## monoclinic lithium hafnium chloride (Li₂HfCl₆) in C2/m, monoclinic
r2SCAN+rVV10 results
calculated density: 3.35 g/cm^3
energy relative to the most stable decomposition products: -30 meV atom⁻¹
atomization energy per atom: 4.16 eV per atom

## rhombohedral C₂Cs₂MgO₆ in R3̄m, rhombohedral
DFT-r2SCAN results
calculated density: 3.90 g/cm^3
energy relative to the most stable decomposition products: 47 meV atom⁻¹
atomization energy per atom: 5.20 eV per atom

## rhombohedral Ba₃Sn₂Te₂ in R3̄m, rhombohedral
vdW-DF3-opt2 results
calculated density: 5.50 g/cm^3
energy relative to the most stable decomposition products: 10 meV atom⁻¹
density of states at the Fermi energy: 0.04 per eV per atom

## K2CuTaO4 in P4/mmm
DFT-r2SCAN results
calculated density: 5.32 g/cm^3
energy relative to the most stable decomposition products: 6 meV atom⁻¹
atomization energy per atom: 5.35 eV per atom

## orthorhombic ClSTl₃ in Pnma, orthorhombic
r2SCAN+rVV10 results
calculated density: 7.73 g/cm^3
energy relative to the most stable decomposition products: 102 meV atom⁻¹
atomization energy per atom: 2.93 eV per atom
density of states at the Fermi energy: 0.01 per eV per atom

## tetragonal AgSe₂Y in P4̄2₁m, tetragonal
DFT-r2SCAN results
calculated density: 5.99 g/cm^3
energy relative to the most stable decomposition products: -11 meV atom⁻¹
atomization energy per atom: 4.45 eV per atom
experimental value: AgSe2Y (orthorhombic, AgErSe2 type, P212121): density = 5.79 g/cm³ (X-ray density)

## Li2SiO3 in Cmc21
DFT-r2SCAN results
calculated density: 2.55 g/cm^3
energy relative to the most stable decomposition products: -42 meV atom⁻¹
atomization energy per atom: 5.46 eV per atom
experimental value: density = 2.48 g/cm³

## trigonal Ba₂F₄HgTe in P3m1, trigonal
rev-vdW-DF2 results
calculated density: 5.70 g/cm^3
energy relative to the most stable decomposition products: 117 meV atom⁻¹

## cubic Be₄O₇W in F4̄3m, cubic
DFT-r2SCAN results
calculated density: 5.04 g/cm^3
energy relative to the most stable decomposition products: 36 meV atom⁻¹
atomization energy per atom: 6.31 eV per atom

## tetragonal HMn₂N in P4/mmm, tetragonal
DFT-r2SCAN results
calculated density: 6.00 g/cm^3
energy relative to the most stable decomposition products: 20 meV atom⁻¹
atomization energy per atom: 3.76 eV per atom
density of states at the Fermi energy: 0.32 per eV per atom

## NaTlO2 in R-3m
DFT-r2SCAN results
calculated density: 8.02 g/cm^3
energy relative to the most stable decomposition products: -151 meV atom⁻¹
atomization energy per atom: 3.42 eV per atom

## cubic Cs₂F₆NaRh in Fm3̄m, cubic
r2SCAN+rVV10 results
calculated density: 5.19 g/cm^3
energy relative to the most stable decomposition products: -56 meV atom⁻¹
atomization energy per atom: 4.08 eV per atom